Within DFT (PBEsol), germanium(II) telluride (R3m, #160) (polar rhombohedral structure, in tension along [10-1-1], other stresses relaxed) (remark: the same calculation in r2SCAN missed its lab check; the functionals may not fail in the same way) is found to have an ideal tensile strength (first maximum of the true stress) of 3.44 GPa.